Zr3PdPt2Al3 (P-62m, hexagonal) was studied in r²SCAN (remark: metallic, and in good metals electrons carry most of the heat), where its Pugh's ratio B/G equals 2.24, its longitudinal sound velocity equals 5.37 km s⁻¹, its shear sound velocity equals 2.84 km s⁻¹, its vm equals 3.18 km s⁻¹, its Debye temperature equals 363 K and its minimum lattice thermal conductivity κ_min equals 0.90 W/m·K.

Within r²SCAN, La2Zn (I4/mmm, tetragonal) is found to have a local magnetic moment on La of 0.21 μB and a local magnetic moment on Zn of -0.08 μB.

Within r2SCAN+rVV10, AgCd2GaSe2S2 (Pm, monoclinic) is found to have an orbital-resolved DOS at EF for Ag 4d (eV⁻¹ per Ag atom) of 0.081, an orbital-resolved DOS at EF for Cd 4d (eV⁻¹ per Cd atom) of 0.002, an orbital-resolved DOS at EF for Ga 4s (eV⁻¹ per Ga atom) of 0.015, an orbital-resolved DOS at EF for Ga 4p (eV⁻¹ per Ga atom) of 0.008, an orbital-resolved DOS at EF for Se 4p (eV⁻¹ per Se atom) of 0.023 and an orbital-resolved DOS at EF for S 3p (eV⁻¹ per S atom) of 0.087.

Within r²SCAN, RaNiH4 (Cmcm, orthorhombic) is found to have a volume-normalized absorption cross section of a small nanosphere in water (400–700 nm) of 11 μm²/μm³ and a volume-normalized absorption cross section of a small nanosphere in water (700–1350 nm) of 2.5 μm²/μm³.

CsLiAlSb2 (C2/m, monoclinic) was studied in r2SCAN+rVV10, where its ΔEf equals -0.5 eV atom⁻¹.

Ag2Cr3TaS8 (P2/m, monoclinic) was studied in r²SCAN, where its electron band mass equals 0.99 m₀.

MnCu3 (Pmmn, orthorhombic) was studied in r²SCAN, where its 44 component of the elastic stiffness tensor in Voigt notation equals 40.8 GPa, its 55 component of the elastic stiffness tensor in Voigt notation equals 47.2 GPa and its 66 component of the elastic stiffness tensor in Voigt notation equals 36.1 GPa.

Within r²SCAN, RhPdPtSn (Pmmm, orthorhombic) is found to have a 11 component of the elastic stiffness tensor in Voigt notation of 280 GPa, a 12 component of the elastic stiffness tensor in Voigt notation of 167 GPa, a 13 component of the elastic stiffness tensor in Voigt notation of 167 GPa, a 22 component of the elastic stiffness tensor in Voigt notation of 276 GPa, a 23 component of the elastic stiffness tensor in Voigt notation of 164 GPa and a 33 component of the elastic stiffness tensor in Voigt notation of 279 GPa.

Within r²SCAN, Hf4CN3 (Pm-3m, cubic) is found to have a shear modulus of 188 GPa, a modulus of elasticity of 458 GPa, a Poisson ratio of 0.22, a crystal density of 13.5 g/cm^3, a bulk modulus of 275 GPa and a universal anisotropy of 0.18.

Within r²SCAN, CsPb(CO3)2 (C2/c, monoclinic) is found to have an ε′(633 nm) of 3.0 and an Im(ε) at 633 nm of 0.71.

Within r²SCAN, Mg5Ag4Zn (P4/mmm, tetragonal) is found to have a lightness in the CIE L*a*b* color space of 92, an a* coordinate in CIELAB color space of -1, a CIE 1976 b* coordinate of -2 and a chroma C* of 2.

Ag3Au4Al (P4/mmm) was studied in r²SCAN, where its electric field gradient Vzz at Al equals -0.16 ×10²¹ V/m², its quadrupole asymmetry parameter for aluminum equals 0.00, its Al quadrupolar coupling constant CQ (absolute value) equals 0.571 MHz and its position of the highest-frequency peak in the aluminum NQR spectrum equals 0.171 MHz.